DFT results

compound, space group, system, observed, method, remark, result
intermetallic IrCu8, #139, -, -, HSE06, -, formation energy 0.06 eV/atom
Li2TeIBr5, Cm, -2% uniaxial strain along [100], -, rVV10, without LO-TO splitting, highest zone-center phonon frequency 262 cm-1
Al4AsO3, #139, -, -, SevenNet-0 (machine-learned potential), -, formation energy -1.04 eV/atom
Fe6SiGe2, #189, -, -, GGA-PBEsol, -, formation energy -0.23 eV/atom
hexagonal tungsten disilicide, -, -, "WSi2 (tetragonal, I4/mmm): formation enthalpy -91.5 kJ/mol", LDA, doubtful: it includes the strain energy of another functional's geometry, formation energy -0.37 eV/atom
NdHI2, P63/mmc, -, -, HSE06+D3(BJ), "doubtful: the cells may be in different spin or electronic states, so their differences needn't come from the stated change", calculated band gap 2.90 eV
PbBi2HfO6 (lead bismuth hafnium oxide), #146, -, -, GGA-PBEsol, -, hole mass (harmonic mean over directions) 1.018 m_e; shear modulus (Hill average) 13.04 GPa; Young's modulus (Hill average) 37.19 GPa; elastic constant C11 150.2 GPa; elastic constant C12 131.5 GPa
ordered Sc0.25Ga0.25Al0.5N, #8, uniaxial strain ε = -1% along [001], -, HSE06, -, calculated band gap 4.39 eV